DFT results

## PtAl₄Ga in #123
PET-OMat-S (machine-learned potential) results
remark: without LO-TO splitting
highest optical phonon frequency at Γ: 327 cm^-1

## Ti₃S₃Se₂Te in #8
TM results
remark: doubtful: it includes the strain energy of another functional's geometry
formation energy from the elements: -1.2 eV/atom

## Mn₂CoAl in #216
HSE06 hybrid DFT results
remark: doubtful: the run may have ended in a false, metastable or unconverged electronic or spin state
maximum site-projected spin moment: 3.752 μ_B

## PdAuSb₂ in #164
AM05 results
D(E) averaged from about 0.2 eV below to about 0.2 eV above EF: 0.397 states/eV per atom
Fermi velocity averaged over the Fermi surface: 7.481 10⁵ m/s